With r2SCAN on HSE06 geometries, we obtain for Ca on Ga's site next to a vacancy of Ga in β-Ga2O3 (C2/m) (charge -1, spin 1/2, on the Ga site with 4 O at a mean 1.84 Å and the Ga site with 6 O at a mean 2.00 Å, about C1 symmetry, nucleus: Ga with 5 O at 1.87 to 2.05 Å, 3.85 Å from the atom with the most spin) a quadrupole coupling eQVzz/h of ⁶⁹Ga of 28.8 MHz and a net spin on the atom (in its Voronoi cell) of 0.001 electrons.